{"compound": "bare surface of noncrystalline InGaZnO₄", "system": "etch step *ZnF + HF(g) → *ZnF-F + H (on 1 O) (HF splitting its H-F bond; once the site has reacted with 1 HF), at a site with one Zn that starts bonded to F at 1.96, O at 1.96, O at 1.98 and O at 2.04 Å, 1.16 nm² cell", "method": "HSE06-D3(BJ)//r2SCAN+rVV10", "remark": "not checked against measurements; an adsorbed atom ends beneath the surface; one patch of a glass that a learned potential made; other bonds change too; the reference surface relaxed to a lower form", "energy of the same dissociation (from the separated reactants to its lowest product found, which may be bonded otherwise than in the equation) [eV]": -1.24}